Calculated properties

Compound, Symmetry, System, Method, Remark, Average outward movement of the atoms coordinating the defect site [Å], Maximum host-atom displacement Δr_max [Å]
hafnium nickel silicide (HfNi6Si4), "P-6m2, no. 187", "neutral Si vacancy (V(Si)) (9-fold site), supercell of 33 atoms", DFT (r2SCAN), -, -0.043, 0.067
potassium yttrium bismuth sulfide (K2YBiS4), "P2/m, no. 10", "neutral Y antisite on the Bi site (Y(Bi)), supercell of 32 atoms", DFT (r2SCAN), -, -0.065, 0.067
gallium aluminum antimonide (GaAl3Sb4), "Pmm2, no. 25", "neutral Al vacancy (V(Al)) (site 1 of 2), supercell of 32 atoms", DFT (r2SCAN), -, -0.170, 0.184
Hf3Zr2Se6Te4, "P3m1, no. 156", "neutral Se vacancy (V(Se)) (site 1 of 6), supercell of 45 atoms", r2SCAN+D3(BJ), -, 0.372, 0.395
Ge10Si5C, "Pm, no. 6", "neutral Si antisite on the C site (Si(C)), supercell of 64 atoms", DFT (r2SCAN), -, 0.324, 0.360
vanadium molybdenum niobium oxide (VMo2NbO8), "Cmmm, no. 65", "neutral Mo vacancy (Vac(Mo)), supercell of 24 atoms", DFT (r2SCAN), not the ground state, 0.125, 0.217
Cd6S2SeTe3, P3m1, "neutral Se-on-Te antisite (site 2 of 3), 36-atom cell", DFT (r2SCAN), -, -0.138, 0.140
Zn2SeTe, "Cm, no. 8", "neutral Te vacancy (V(Te)) (site 1 of 3), supercell of 36 atoms", DFT-PBEsol, -, -0.349, 0.736
Be2Y2SiO7, "P-421m, no. 113", "neutral Be antisite on the Si site (Be(Si)), supercell of 48 atoms", DFT (r2SCAN), -, -0.010, 0.049
Ga5PAs2Sb2, "P1, no. 1", "neutral As vacancy (V(As)) (site 1 of 2), supercell of 30 atoms", DFT (r2SCAN), -, -0.318, 1.411
calcium palladium arsenide (CaPd6As4), "P-6m2, no. 187", "neutral As vacancy (V(As)) (6-fold site), supercell of 33 atoms", DFT (r2SCAN), -, 0.040, 0.160
Pb5CdSe3Te3, P1, "neutral Se-on-Te antisite (next to 1 Cd and 5 Pb), 24-atom cell", DFT-PBEsol, -, -0.102, 0.163
MgZn3O4, P21/m, "neutral O vacancy (next to 6 Zn), 32-atom cell", DFT (r2SCAN), -, -0.073, 0.420
Hf3Ti3Ge2Si, "P31m, no. 157", "neutral Hf antisite on the Ti site (Hf(Ti)), supercell of 27 atoms", DFT (r2SCAN), -, 0.027, 0.059
Ti5NbC2N4, P3m1, "neutral Ti vacancy (site 3 of 5), 48-atom cell", DFT (r2SCAN), -, 0.076, 0.146
Sr3Al2Hf3O12, R3, "neutral Al vacancy (site 1 of 2), 40-atom cell", DFT (r2SCAN), -, 0.260, 0.626